Relaxed structures from a DFT study of Zr on Si's site at the 90° Shockley partial in Si (Fd-3m)

They can include metastable forms and reference structures, such as a clean host or a free molecule. Learned potentials proposed many of the starting structures, and made any amorphous part.

The defect in the dipole's cell (Si575Zr, charge -2), relaxed in r2SCAN:
576
Lattice="18.8433 -18.9121 -0.0004 21.0148 18.9121 -0.0003 0 0 15.3992" pbc="T T T"
Si 16.454 -13.005 0.034
Si 23.088 -12.992 0.042
Si 18.668 -12.211 0.032
Si 25.259 -12.154 0.039
Si 11.927 -9.873 0.023
Si 7.478 -6.669 0.043
Si 9.708 -5.798 0.041
Si 30.706 3.334 0.039
Si 30.71 5.756 0.036
Si 32.942 6.635 0.035
Si 26.254 9.05 0.005
Si 28.497 9.842 0.025
Si 21.755 12.209 0.024
Si 17.332 13.014 0.018
Si 23.972 12.994 0.038
Si 17.226 15.363 0.049
Si 21.016 -16.155 0.085
Si 16.551 -15.365 0.067
Si 9.7 -3.38 0.063
Si 31.77 -2.858 0.063
Si 5.075 -2.753 0.096
Si 37.925 -0.395 0.131
Si 35.354 2.737 0.07
Si 8.653 2.903 0.127
Si 4.347 3.567 0.093
Si 23.878 15.354 0.073
Si 19.409 16.161 0.065
Si 4.755 -0.394 0.241
Si 2.502 0.401 0.161
Si 35.646 0.381 0.154
Si 31.285 -0.589 0.47
Si 9.099 0.623 0.526
Si 11.364 0.634 1.427
Si 29.053 -0.599 1.544
Si 15.741 -0.394 1.707
Si 26.435 -3.582 1.844
Si 13.15 -3.478 1.827
Si 28.649 -2.891 1.823
Si 15.449 -2.742 1.829
Si 22.376 -0.386 1.822
Si 18 0.399 1.783
Si 24.62 0.406 1.812
Si 18.28 2.751 1.83
Si 11.779 2.917 1.787
Si 13.992 3.607 1.808
Si 14.052 5.948 1.846
Si 15.295 -9.849 1.923
Si 21.949 -9.845 1.922
Si 28.523 -9.789 1.876
Si 17.525 -9.061 1.917
Si 24.144 -9.035 1.917
Si 30.737 -6.775 1.872
Si 17.558 -6.697 1.882
Si 24.166 -6.691 1.884
Si 32.916 -5.963 1.935
Si 13.085 -5.861 1.878
Si 19.789 -5.903 1.881
Si 26.371 -5.919 1.867
Si 19.894 -3.543 1.85
Si 22.128 -2.739 1.854
Si 24.958 2.75 1.863
Si 20.518 3.55 1.85
Si 27.261 3.487 1.878
Si 20.627 5.909 1.877
Si 27.331 5.862 1.905
Si 16.255 6.724 1.857
Si 22.862 6.697 1.892
Si 9.689 6.807 1.867
Si 16.272 9.072 1.878
Si 22.897 9.061 1.919
Si 11.906 9.822 1.873
Si 25.13 9.844 1.933
Si 18.476 9.858 1.907
Si 18.438 12.211 1.934
Si 17.705 -16.148 1.994
Si 19.9 -15.354 2.001
Si 13.093 -13.033 1.964
Si 19.791 -12.998 1.962
Si 15.319 -12.22 1.954
Si 21.987 -12.199 1.961
Si 10.815 -9.039 1.95
Si 10.829 -6.632 1.955
Si 6.322 -5.895 1.973
Si 32.853 -3.634 1.975
Si 6.252 -3.521 2.009
Si 34.991 -2.76 1.995
Si 8.472 -2.653 2.024
Si 39.039 0.406 2.036
Si 31.957 2.642 1.996
Si 5.446 2.768 2.029
Si 34.18 3.508 1.985
Si 7.572 3.665 2.039
Si 7.512 5.997 1.971
Si 29.596 6.612 1.951
Si 29.611 9.018 1.952
Si 25.108 12.214 1.96
Si 20.639 13.001 1.95
Si 20.538 15.357 1.98
Si 22.737 16.147 2
Si 1.429 -0.402 2.068
Si 34.629 -0.412 2.128
Si 5.82 0.42 2.193
Si 32.341 0.306 2.303
Si 8.097 -0.312 2.383
Si 12.373 -0.302 3.425
Si 28.075 0.294 3.567
Si 14.665 0.411 3.604
Si 12.026 -2.648 3.743
Si 19.073 -0.397 3.721
Si 25.765 -0.391 3.682
Si 14.995 2.758 3.728
Si 10.776 3.763 3.739
Si 18.643 -9.844 3.847
Si 25.23 -9.818 3.846
Si 14.17 -9.056 3.845
Si 20.857 -9.047 3.843
Si 27.425 -9.038 3.804
Si 14.199 -6.674 3.809
Si 20.888 -6.688 3.809
Si 27.429 -6.718 3.795
Si 29.647 -6.036 3.79
Si 16.452 -5.905 3.802
Si 23.102 -5.883 3.806
Si 29.654 -3.731 3.767
Si 16.55 -3.541 3.762
Si 23.21 -3.526 3.778
Si 18.81 -2.75 3.771
Si 25.433 -2.735 3.766
Si 21.325 0.408 3.751
Si 28.402 2.649 3.78
Si 21.602 2.76 3.776
Si 23.865 3.547 3.791
Si 17.215 3.554 3.755
Si 17.315 5.916 3.787
Si 23.967 5.909 3.816
Si 10.782 6.069 3.78
Si 19.536 6.702 3.804
Si 26.223 6.676 3.832
Si 12.999 6.751 3.779
Si 13.002 9.072 3.8
Si 19.567 9.06 3.831
Si 15.203 9.838 3.82
Si 21.785 9.849 3.846
Si 15.174 12.166 3.848
Si 21.018 -16.154 3.934
Si 16.567 -15.353 3.912
Si 16.465 -12.994 3.882
Si 23.089 -12.99 3.892
Si 18.678 -12.204 3.881
Si 25.26 -12.153 3.89
Si 11.932 -9.861 3.874
Si 7.477 -6.665 3.895
Si 9.707 -5.796 3.892
Si 9.699 -3.378 3.914
Si 31.794 -2.884 3.924
Si 5.073 -2.754 3.945
Si 35.375 2.752 3.915
Si 30.739 3.373 3.895
Si 4.348 3.568 3.943
Si 30.721 5.784 3.884
Si 32.954 6.652 3.886
Si 26.253 9.054 3.857
Si 28.496 9.848 3.878
Si 21.753 12.21 3.875
Si 17.349 12.997 3.868
Si 23.97 12.993 3.889
Si 17.259 15.348 3.902
Si 23.875 15.354 3.923
Si 19.435 16.156 3.913
Si 38 -0.394 3.967
Si 2.501 0.401 4.005
Si 35.765 0.403 3.991
Si 8.651 2.9 3.978
Si 4.753 -0.395 4.089
Si 31.342 -0.604 4.265
Si 9.094 0.62 4.378
Si 11.36 0.633 5.279
Si 29.134 -0.581 5.443
Si 15.738 -0.393 5.556
Si 17.996 0.401 5.632
Si 24.716 0.395 5.643
Si 11.777 2.916 5.639
Si 28.524 -9.786 5.726
Si 30.738 -6.765 5.727
Si 17.564 -6.692 5.731
Si 24.176 -6.681 5.735
Si 13.085 -5.86 5.729
Si 19.797 -5.898 5.73
Si 26.381 -5.903 5.718
Si 26.459 -3.561 5.695
Si 13.148 -3.477 5.677
Si 19.907 -3.538 5.698
Si 28.68 -2.87 5.682
Si 15.447 -2.742 5.679
Si 22.145 -2.733 5.701
Si 22.439 -0.384 5.66
Si 24.981 2.744 5.704
Si 18.279 2.753 5.679
Si 27.281 3.474 5.71
Si 13.99 3.607 5.662
Si 20.518 3.552 5.702
Si 14.051 5.948 5.703
Si 20.626 5.911 5.729
Si 27.34 5.853 5.747
Si 16.255 6.723 5.723
Si 22.862 6.698 5.744
Si 9.689 6.809 5.717
Si 11.905 9.829 5.724
Si 17.709 -16.145 5.845
Si 13.105 -13.026 5.812
Si 19.795 -12.994 5.813
Si 15.328 -12.214 5.803
Si 21.991 -12.195 5.811
Si 15.3 -9.844 5.773
Si 21.955 -9.839 5.773
Si 17.531 -9.056 5.767
Si 10.816 -9.038 5.802
Si 24.15 -9.027 5.767
Si 10.829 -6.632 5.806
Si 32.932 -5.991 5.777
Si 6.32 -5.894 5.826
Si 32.888 -3.676 5.817
Si 35.014 -2.772 5.83
Si 31.99 2.642 5.828
Si 34.199 3.517 5.832
Si 7.512 5.998 5.821
Si 29.601 6.616 5.801
Si 29.611 9.021 5.802
Si 16.273 9.07 5.758
Si 22.896 9.061 5.771
Si 25.13 9.841 5.786
Si 18.477 9.855 5.762
Si 18.442 12.206 5.793
Si 25.106 12.213 5.813
Si 20.641 13 5.805
Si 20.542 15.356 5.84
Si 19.903 -15.35 5.851
Si 6.248 -3.519 5.861
Si 8.469 -2.653 5.875
Si 1.444 -0.4 5.924
Si 34.733 -0.414 5.919
Si 39.065 0.411 5.893
Si 5.444 2.769 5.881
Si 7.571 3.665 5.89
Si 22.74 16.148 5.855
Si 32.498 0.318 6.003
Si 5.81 0.419 6.046
Si 8.09 -0.313 6.236
Si 12.372 -0.304 7.275
Si 28.142 0.301 7.479
Si 14.663 0.409 7.454
Si 27.437 -6.71 7.645
Si 29.65 -6.012 7.646
Si 29.682 -3.704 7.628
Si 16.552 -3.541 7.609
Si 23.222 -3.52 7.627
Si 18.814 -2.75 7.616
Si 25.446 -2.723 7.618
Si 12.025 -2.649 7.593
Si 19.085 -0.397 7.559
Si 25.816 -0.384 7.56
Si 21.344 0.404 7.58
Si 28.406 2.65 7.624
Si 14.995 2.754 7.578
Si 21.611 2.756 7.622
Si 17.216 3.549 7.607
Si 23.878 3.535 7.636
Si 10.776 3.768 7.59
Si 17.319 5.907 7.643
Si 10.782 6.075 7.631
Si 12.998 6.762 7.632
Si 16.466 -12.996 7.733
Si 23.089 -12.989 7.743
Si 18.678 -12.203 7.732
Si 25.26 -12.15 7.74
Si 11.933 -9.869 7.724
Si 18.645 -9.843 7.697
Si 25.233 -9.814 7.697
Si 14.169 -9.06 7.694
Si 20.859 -9.045 7.693
Si 27.428 -9.031 7.654
Si 7.476 -6.667 7.746
Si 14.199 -6.677 7.658
Si 20.894 -6.686 7.659
Si 16.452 -5.906 7.65
Si 23.109 -5.877 7.657
Si 9.706 -5.798 7.743
Si 31.844 -2.901 7.74
Si 30.738 3.346 7.734
Si 30.727 5.763 7.724
Si 23.971 5.9 7.664
Si 32.954 6.641 7.735
Si 19.536 6.703 7.656
Si 26.229 6.658 7.68
Si 26.256 9.042 7.707
Si 12.999 9.087 7.656
Si 19.568 9.061 7.687
Si 28.496 9.843 7.728
Si 15.192 9.875 7.69
Si 21.785 9.851 7.699
Si 15.151 12.216 7.738
Si 21.753 12.211 7.73
Si 17.344 13 7.72
Si 23.97 12.996 7.742
Si 21.014 -16.153 7.788
Si 16.567 -15.355 7.764
Si 9.697 -3.379 7.765
Si 5.072 -2.752 7.799
Si 38.01 -0.391 7.818
Si 35.781 0.401 7.831
Si 35.377 2.744 7.766
Si 8.651 2.902 7.828
Si 4.346 3.569 7.795
Si 17.249 15.345 7.76
Si 23.875 15.356 7.778
Si 19.427 16.157 7.769
Si 31.445 -0.605 7.862
Si 4.747 -0.394 7.949
Si 2.491 0.401 7.872
Si 9.094 0.622 8.228
Si 11.36 0.633 9.128
Si 29.333 -0.527 9.325
Si 15.742 -0.396 9.401
Si 13.149 -3.48 9.526
Si 19.903 -3.543 9.545
Si 26.491 -3.545 9.535
Si 28.7 -2.8 9.53
Si 15.448 -2.744 9.527
Si 22.139 -2.737 9.546
Si 22.415 -0.387 9.508
Si 18.003 0.397 9.473
Si 24.687 0.384 9.485
Si 18.283 2.748 9.528
Si 11.777 2.916 9.488
Si 20.521 3.549 9.547
Si 13.99 3.606 9.51
Si 14.052 5.947 9.549
Si 15.291 -9.859 9.623
Si 21.956 -9.838 9.623
Si 28.527 -9.774 9.577
Si 17.522 -9.065 9.616
Si 24.152 -9.022 9.617
Si 17.558 -6.7 9.58
Si 24.184 -6.675 9.584
Si 30.735 -6.736 9.588
Si 13.084 -5.863 9.578
Si 19.791 -5.904 9.578
Si 26.39 -5.887 9.566
Si 31.973 2.538 9.637
Si 24.979 2.731 9.559
Si 27.285 3.444 9.559
Si 27.339 5.831 9.603
Si 20.629 5.909 9.577
Si 29.597 6.598 9.638
Si 16.255 6.723 9.571
Si 22.864 6.695 9.589
Si 9.691 6.818 9.568
Si 16.272 9.07 9.606
Si 22.897 9.059 9.619
Si 25.131 9.84 9.632
Si 11.905 9.854 9.579
Si 18.475 9.862 9.614
Si 18.435 12.215 9.649
Si 17.701 -16.149 9.701
Si 19.897 -15.352 9.705
Si 13.088 -13.068 9.66
Si 19.792 -12.995 9.664
Si 15.312 -12.235 9.652
Si 21.989 -12.194 9.662
Si 10.816 -9.045 9.65
Si 10.828 -6.636 9.655
Si 6.321 -5.894 9.676
Si 32.897 -5.877 9.664
Si 6.249 -3.52 9.712
Si 34.982 -2.777 9.683
Si 8.469 -2.652 9.725
Si 5.446 2.771 9.731
Si 34.172 3.462 9.689
Si 7.572 3.669 9.741
Si 7.515 6.003 9.671
Si 29.612 9.01 9.651
Si 25.108 12.212 9.662
Si 20.637 13.004 9.658
Si 20.536 15.36 9.694
Si 22.735 16.15 9.709
Si 32.787 -3.527 9.774
Si 1.419 -0.4 9.791
Si 34.744 -0.423 9.755
Si 32.482 0.161 9.758
Si 39.025 0.403 9.774
Si 5.814 0.422 9.898
Si 8.092 -0.312 10.086
Si 12.376 -0.304 11.123
Si 27.947 0.252 11.326
Si 14.668 0.408 11.3
Si 12.027 -2.649 11.442
Si 19.072 -0.401 11.408
Si 25.706 -0.442 11.421
Si 21.322 0.405 11.425
Si 14.997 2.754 11.426
Si 10.777 3.768 11.438
Si 18.636 -9.852 11.546
Si 25.24 -9.804 11.545
Si 14.164 -9.068 11.544
Si 20.85 -9.055 11.542
Si 27.435 -9.007 11.502
Si 14.195 -6.683 11.507
Si 20.882 -6.697 11.507
Si 27.451 -6.68 11.493
Si 16.449 -5.911 11.499
Si 23.095 -5.895 11.504
Si 29.659 -5.936 11.495
Si 29.719 -3.607 11.476
Si 16.55 -3.545 11.458
Si 23.2 -3.542 11.473
Si 18.811 -2.754 11.464
Si 25.428 -2.781 11.465
Si 28.351 2.604 11.506
Si 21.605 2.756 11.47
Si 17.218 3.547 11.454
Si 23.869 3.538 11.479
Si 17.32 5.906 11.489
Si 23.969 5.902 11.511
Si 10.783 6.074 11.478
Si 19.537 6.702 11.504
Si 26.226 6.663 11.524
Si 12.999 6.759 11.477
Si 12.999 9.081 11.497
Si 19.568 9.061 11.534
Si 15.189 9.875 11.53
Si 21.785 9.85 11.547
Si 21.015 -16.152 11.638
Si 16.55 -15.367 11.617
Si 16.453 -13.007 11.584
Si 23.093 -12.985 11.593
Si 18.667 -12.213 11.582
Si 25.264 -12.142 11.589
Si 11.927 -9.88 11.573
Si 7.478 -6.67 11.594
Si 9.707 -5.799 11.591
Si 9.699 -3.379 11.613
Si 5.071 -2.752 11.648
Si 31.687 -2.359 11.569
Zr 30.656 0.523 11.608
Si 35.357 2.723 11.621
Si 30.756 3.339 11.577
Si 4.347 3.572 11.645
Si 30.711 5.765 11.575
Si 32.95 6.624 11.582
Si 26.255 9.044 11.553
Si 28.497 9.84 11.576
Si 15.143 12.217 11.565
Si 21.753 12.211 11.578
Si 17.332 13.014 11.575
Si 23.97 12.995 11.59
Si 17.233 15.365 11.613
Si 23.874 15.355 11.627
Si 19.415 16.16 11.624
Si 37.939 -0.396 11.702
Si 2.492 0.401 11.722
Si 35.668 0.372 11.74
Si 8.653 2.902 11.677
Si 4.748 -0.394 11.797
Si 9.099 0.622 12.076
Si 11.365 0.633 12.977
Si 28.948 -0.58 13.338
Si 15.74 -0.396 13.252
Si 17.999 0.396 13.325
Si 24.633 0.397 13.337
Si 11.779 2.917 13.336
Si 28.526 -9.776 13.421
Si 17.555 -6.702 13.43
Si 24.159 -6.7 13.434
Si 30.733 -6.746 13.407
Si 13.084 -5.864 13.427
Si 19.787 -5.907 13.428
Si 26.36 -5.929 13.419
Si 26.428 -3.6 13.408
Si 13.149 -3.48 13.375
Si 19.897 -3.546 13.395
Si 32.756 -3.472 13.411
Si 28.621 -2.879 13.394
Si 15.448 -2.744 13.377
Si 22.132 -2.742 13.395
Si 22.382 -0.389 13.353
Si 18.282 2.747 13.377
Si 24.962 2.742 13.405
Si 20.519 3.548 13.396
Si 27.265 3.471 13.426
Si 13.992 3.606 13.358
Si 14.052 5.947 13.397
Si 20.629 5.908 13.425
Si 16.256 6.722 13.416
Si 22.864 6.696 13.438
Si 9.691 6.818 13.414
Si 16.272 9.07 13.445
Si 11.905 9.846 13.416
Si 17.696 -16.152 13.55
Si 13.077 -13.067 13.515
Si 19.787 -13.001 13.512
Si 15.305 -12.238 13.504
Si 21.984 -12.202 13.511
Si 15.288 -9.862 13.473
Si 21.946 -9.849 13.471
Si 17.519 -9.068 13.466
Si 10.815 -9.045 13.499
Si 24.14 -9.04 13.466
Si 10.828 -6.636 13.503
Si 6.322 -5.895 13.523
Si 32.875 -5.842 13.452
Si 34.953 -2.75 13.535
Si 34.16 3.462 13.531
Si 27.329 5.849 13.45
Si 7.515 6.002 13.519
Si 29.593 6.596 13.502
Si 29.612 9.009 13.499
Si 22.898 9.059 13.467
Si 25.132 9.84 13.48
Si 18.474 9.862 13.461
Si 18.434 12.216 13.492
Si 25.109 12.212 13.509
Si 20.636 13.004 13.505
Si 20.534 15.359 13.541
Si 19.893 -15.356 13.554
Si 6.252 -3.52 13.559
Si 8.472 -2.653 13.573
Si 1.417 -0.402 13.636
Si 39.021 0.401 13.617
Si 31.948 2.556 13.566
Si 5.448 2.771 13.579
Si 7.574 3.669 13.588
Si 22.734 16.149 13.557
Si 34.52 -0.419 13.658
Si 5.82 0.422 13.744
Si 32.152 0.158 13.771
Si 8.097 -0.312 13.933
Si 12.376 -0.305 14.973
Si 27.881 0.32 15.183
Si 14.668 0.408 15.152
Si 27.425 -6.725 15.343
Si 29.643 -6.043 15.339
Si 16.449 -5.909 15.35
Si 29.642 -3.742 15.315
Si 16.55 -3.544 15.309
Si 23.188 -3.538 15.33
Si 18.81 -2.753 15.317
Si 25.403 -2.752 15.319
Si 12.027 -2.649 15.291
Si 19.069 -0.398 15.263
Si 25.643 -0.4 15.275
Si 21.319 0.406 15.285
Si 14.996 2.754 15.276
Si 21.601 2.757 15.322
Si 17.218 3.545 15.303
Si 23.864 3.543 15.334
Si 10.778 3.769 15.286
Si 17.321 5.903 15.335
Si 10.783 6.076 15.326
Si 13 6.761 15.324
Si 12.999 9.084 15.34
Si 18.636 -9.851 15.396
Si 25.228 -9.821 15.395
Si 14.165 -9.064 15.393
Si 20.85 -9.054 15.391
Si 27.424 -9.043 15.353
Si 14.196 -6.68 15.357
Si 20.879 -6.696 15.359
Si 23.091 -5.893 15.355
Si 28.357 2.646 15.353
Si 23.966 5.906 15.363
Si 19.538 6.701 15.352
Si 26.222 6.671 15.378
Si 19.569 9.06 15.38
Si 21.786 9.849 15.395
Si 15.184 9.891 15.358
Si 15.137 12.24 15.369
